DFT results

monoclinic cobalt monogermanide by HSE06 -> volume 12.8 Å³ per atom
BaAu2Ga2 (P4/nmm) by WC -> volume 22.2 Å³ per atom
CoIr$_3$NiPt (Pm), 1 + 1 superlattice by PET-OMat-S (machine-learned potential) -> volume 13.8 Å³ per atom
Ti6AlSn (P-3m1), 2 + 2 superlattice by PET-MAD-S 1.6 (machine-learned potential) -> volume 17.3 Å³ per atom